Calculated properties

α-cristobalite SiO2 | PBEsol+D3(BJ) | structural energy difference relative to the Ama2 form: -5.32 meV atom⁻¹